Calculated properties

1. Ti3C2As (P63/mmc): r2SCAN enthalpy of formation -1.01 eV per atom
2. Al1 Cu1 Mg3 Te5 (P1), nickel substitutional on copper: the study of a defect (r²SCAN+rVV10, against HSE06's band edges) defect formation energy at mid-gap under the most favorable growth conditions 0.86 eV
3. Hf1 Ir2 Y1(331) surface (Fm-3m): r2SCAN electron work function 3.45 eV
4. In1 O14 P2 Sb3 (R-3m): DD-RSH-CAM with spin-orbit coupling theoretical Eg^dir − Eg (DD-RSH-CAM) 0.00 eV
5. alpha-AlO(OH): r2SCAN calculated density 3.38 g/cm^3, cohesive energy per atom 5.40 eV per atom [experiment: density = 3.44 g/cm³ (diaspore, printed as specific gravity)]
6. TaNi4Pb (Cmcm): r2SCAN volume per atom 15.5 A^3/atom
7. Co2 O6 Se1 Te1 (R3): r²SCAN+U+rVV10 G 27 GPa, tensile modulus 68 GPa
8. double perovskite Sr2ZnWO6 (P21/c): r²SCAN+rVV10 theoretical band gap 3.38 eV